Ta replacing Mg (Ta_{Mg}) in MgSe4Zn3 (space group P-43m) (atomically ordered alloy) was studied in HSE06, where its distance between Ta and its nearest neighbor Se in the +3 charge state equals 2.42 Å, its Δr(Ta) from the lattice site, q = +3 equals 0.02 Å, its distance between Ta and its nearest neighbor Se in the +2 charge state equals 2.46 Å, its Δr(Ta) from the lattice site, q = +2 equals 0.01 Å, its distance between Ta and its nearest neighbor Se in the +1 charge state equals 2.52 Å and its Δr(Ta) from the lattice site, q = +1 equals 0.00 Å.